Crystal	Symmetry	System	Method	Computed smallest direct gap [eV]
Ba₂TiO₄	I4/mmm	-	PBE	2.028
InGaAlP₃	P3m1	-	B3LYP	2.356
AlB₃N₂P₂	-	2D slab, +3% biaxial strain in its plane	HSE06	3.452
InGa₃Se₄	P3m1	on the lattice of InGa3S4	PBE+D3(BJ)	1.283